DFT results

| Compound | System | Theory | Remark | 0/-1 CTL referenced to the VBM of amorphous InGa3Zn2O8 [eV] |
|---|---|---|---|---|
| Mg replacing Ga near the interface of an amorphous HfO2 layer on amorphous InGa3Zn2O8 | 2.9 Å into the amorphous InGa3Zn2O8 from interface 1 | r2SCAN | one site in one model; the same calculation in HSE06 missed its lab check | 0.75 |